DFT results

SOGGA predicts that the Li-Hf-Pd-Ga compound LiHfPdGa [F-43m, #216] has a lowest zone-centre optic mode frequency (negative when imaginary) of 163.5 1/cm, a ⟨ε_∞⟩ of 19.15, a polarization-averaged long-wavelength refractive index of 4.376 and an optical birefringence (extraordinary minus ordinary) of 0.000.
GGA-PBEsol predicts that ordered LaP0.75Sb0.25 [Cmmm, #65] (at the lattice parameters of Y4P3Sb) has a lowest zone-centre optic mode frequency (negative when imaginary) of 71.80 1/cm.
GGA-PBEsol predicts that pyrochlore Lu2Zr2O7 [Fd-3m, #227] has a lowest zone-centre optic mode frequency (negative when imaginary) of 14.55 1/cm.
GGA-PBEsol predicts that NbPtAl2 [P4/mmm] (-0.75% uniaxial strain along [001]) has a lowest zone-centre optic mode frequency (negative when imaginary) of 90.43 1/cm.